Calculated properties

beta-Si3N4, C_N defect, charge -1, Cs symmetry, atom: the defect's C, with 3 Si as neighbours; DFT (r2SCAN); Einstein wavenumber ν̃_E in the stiffest direction with the remaining atoms held fixed: 1072 1/cm; middle principal Einstein frequency of the atom with the rest of the lattice held fixed: 975 1/cm; lowest vibrational wavenumber from the single-atom partial Hessian (all other atoms frozen): 388 1/cm
diamond cubic Si (Fd-3m), C on Si's site next to interstitial H, charge -1, C3v symmetry, atom: the defect's H, with 1 C as neighbours; DFT (r2SCAN); Einstein wavenumber ν̃_E in the stiffest direction with the remaining atoms held fixed: 2160 1/cm; middle principal Einstein frequency of the atom with the rest of the lattice held fixed: 971 1/cm; lowest vibrational wavenumber from the single-atom partial Hessian (all other atoms frozen): 967 1/cm
monoclinic HfO2 (P21/c), interstitial O, charge +2, C1 symmetry, atom: the defect's O, with 2 O and 2 Hf as neighbours; RPBE at r2SCAN's lattice; Einstein wavenumber ν̃_E in the stiffest direction with the remaining atoms held fixed: 579 1/cm
α-quartz SiO2 (P3221), Mg on Si's site next to interstitial H, charge -1, C1 symmetry, atom: the defect's H, with 1 O as neighbours; DFT (r2SCAN); Einstein wavenumber ν̃_E in the stiffest direction with the remaining atoms held fixed: 3380 1/cm; middle principal Einstein frequency of the atom with the rest of the lattice held fixed: 989 1/cm; lowest vibrational wavenumber from the single-atom partial Hessian (all other atoms frozen): 544 1/cm
4H-SiC, H_i-Ge_Si associate, 4H polytype, charge +1, Cs symmetry, atom: the defect's H, with 1 C and 1 Si as neighbours; DFT (r2SCAN); Einstein wavenumber ν̃_E in the stiffest direction with the remaining atoms held fixed: 2638 1/cm; middle principal Einstein frequency of the atom with the rest of the lattice held fixed: 951 1/cm; lowest vibrational wavenumber from the single-atom partial Hessian (all other atoms frozen): 518 1/cm